DFT results

With DFT (PBEsol), we obtain for the orthorhombic TiZrSi2 (1 0 0) surface (space group Pmn21, no. 31) (5.5 Å thick film) a surface energy of 2.07 J/m².
Calculations on monoclinic InAlGa2P4 (space group Pm, no. 6) with MACE-MPA-0 (machine-learned potential) yield a formation energy of -0.40 eV per atom.
With PET-OMAD-S+D3(BJ) (machine-learned potential), we obtain for monoclinic VInLi2Na2O6 (space group Cm, no. 8) a volume of 13.8 Å³ per atom.
Calculations on the (001) surface of rock-salt YN (space group Fm-3m) (7.3 Å film) with DFT (LDA) yield an electron affinity of 3.26 eV.
Calculations on monoclinic Ga4As2BrCl (space group Pm, no. 6) with MACE-MPA-0 (machine-learned potential) (remark: doubtful: it relaxed to a cell whose proportions differ from the given one's by over 8%) yield a bulk modulus of 19 GPa.
Calculations on S_N (site 1 of 3) in trigonal Hf6CN5 (space group P-3m1, no. 164) (on 1 of 15 sublattice sites) with DFT (PBE) (remark: doubtful) yield a substitution energy of 2.35 eV.
Calculations on a neutral Li-on-Mg antisite in LiMgN (space group Pnma) (24-atom cell, from the pure elements) with DFT (r2SCAN) (remark: doubtful: it includes the strain energy of another functional's geometry) yield a formation energy of 2.00 eV.
With DFT (PBEsol), we obtain for the rhombohedral IrRu (11-20) surface (space group R-3m, no. 166) (6.7 Å thick film) a density of states within about 0.2 eV of the Fermi level of 1.346 states/eV per atom.
With DFT (PBE), we obtain for neutral Va_Bi (site 1 of 2) in monoclinic WTiBi2O8 (space group C2, no. 5) (vs. pure elements, 24 atoms/cell) a formation energy of 6.54 eV.
Calculations on the orthorhombic CuNi2Ir (1 1 0) surface (space group Pmmm, no. 47) (6.4 Å thick film) with DFT (PBE) (remark: doubtful) yield a net magnetic moment of 0.36 μB per atom.
Calculations on trigonal Hf2Se3Te (space group P3m1, no. 156) with PBE+D3(BJ) yield a density of states within about 0.4 eV of the Fermi level of 0.173 states/eV per atom.
Calculations on W_Ti in orthorhombic NiCo2TiSi5 (space group Imm2, no. 44) (on 1 of 4 sublattice sites) with DFT (PBEsol) yield a lattice constant a of 3.775 Å, a lattice constant b of 11.53 Å, a lattice constant c of 5.451 Å, a mean distance from the doped site to its 10 nearest neighbours of 2.575 Å and a change in volume per atom of -0.017 %.